compound & case & theory & length of the new Sn-N bond in the product [Å] \\
\hline
(0001) surface of β-Si$_{3}$N$_{4}$ covered by 6.0 NH$_{2}$ and 6.0 NH per nm² & reaction N-H* + Sn(NMe2)4 → N-Sn(NMe2)3* + HNMe2 (first ligand exchange), surface cell area 1.50 nm² & r2SCAN+rVV10 & 2.02 \\